Simulation summary

Within PBEsol, intermetallic AgAu in P4/nmm (remark: doubtful) is found to have a mean Fermi velocity of 11.69 10⁵ m/s.

Within revTPSS, intermetallic Mg2ZrIn in P4/mmm (remark: doubtful) is found to have a mean Fermi velocity of 4.153 10⁵ m/s.

lanthanum dibromide (LaBr2) in R3m (biaxial ε_∥ = +2.4%, (0001) plane) was studied in r²SCAN+D4, where its mean Fermi velocity equals 0.968 10⁵ m/s, its energy relative to the unstrained cell equals 7.136 meV/atom and its mean in-plane stress, positive in tension equals 1.315 GPa.

Within HISS+SOC, the gold indium antimonide AuInSb2 in P4mm (remark: doubtful) is found to have a mean Fermi velocity of 10.20 10⁵ m/s.